BaPbTiSnO6 in Pmmm | WC (remark: doubtful: it includes the strain energy of another functional's geometry) | formation energy referenced to the P4/mmm phases of Ba2TiSnO6 and Pb2TiSnO6: 0.428 meV per atom